Cl replacing C in 3C-SiC (total magnetic moment 0 μB for q = +3 and 1 μB for q = +2) was studied in r2SCAN (remark: this method missed its lab check), where its ε(3+/2+) − Ev equals 0.97 eV and its Ec − ε(3+/2+) equals 0.75 eV.

Ru replacing Ce in ceria (CeO₂) was studied in HSE06 (remark: less sure for a partly filled d or f shell; r2SCAN misplaces the host's 4f levels; a charge may not be stable; the host's gap may be too narrow), where its ε(4+/3+) − Ev equals 0.19 eV, its Ec − ε(4+/3+) equals 3.44 eV, its ε(-/2-) − Ev equals 3.11 eV and its Ec − ε(-/2-) equals 0.52 eV.

Within G0W0 from r2SCAN + r2SCAN relaxation energies, Ni replacing Hf in t-HfO₂ (remark: less sure for a partly filled d or f shell; the host's gap may be too narrow; not converged with the cell's size; not checked against measurements) is found to have an ε(3-/4-) − Ev of 5.33 eV.

Within rev-vdW-DF2, C on S's site in free-standing monolayer WS2 (2H) under 2% biaxial compression (remark: such values missed their lab check) is found to have an ε(0/-) − Ev of 1.14 eV, an Ec − ε(0/-) of 0.74 eV, a CTL (0/-1) w.r.t. vacuum of -4.71 eV, an ε(-/2-) − Ev of 2.43 eV, an Ec − ε(-/2-) of -0.56 eV and a CTL (-1/-2) w.r.t. vacuum of -3.41 eV.

An interstitial Co atom in hafnon (HfSiO₄) was studied in DD-RSH-CAM (remark: a lower state may be missing; less sure for a partly filled d or f shell; this method missed its lab check), where its ε(3+/2+) − Ev equals 1.43 eV, its Ec − ε(3+/2+) equals 7.46 eV, its ε(2+/+) − Ev equals 5.27 eV, its Ec − ε(2+/+) equals 3.62 eV, its ε(+/0) − Ev equals 7.50 eV and its Ec − ε(+/0) equals 1.39 eV.

Pb on Zn's site in MgZnO2 [Pmc21] (an ordered alloy) was studied in r2SCAN with HSE06 band edges (remark: spin-orbit coupling matters here, and is left out; an unsure finite-size correction; the host's gap may be too narrow), where its ε(2+/+) − Ev equals 1.35 eV and its Ec − ε(2+/+) equals 2.51 eV.

Within DD-RSH-CAM + a hydrogenic model with r2SCAN's band mass, Sb replacing Pb in B1 PbS (remark: spin-orbit coupling matters here, and is left out; this method missed its lab check) is found to have an ε(+/0) − Ev of 0.59 eV and an Ec − ε(+/0) of 0.00 eV.

Mg replacing Sn in ordered inverse spinel Zn₂SnO₄ [P4₁22] was studied in HSE06 (remark: the host's gap may be too narrow), where its ε(0/2-) − Ev equals 1.60 eV and its Ec − ε(0/2-) equals 1.72 eV.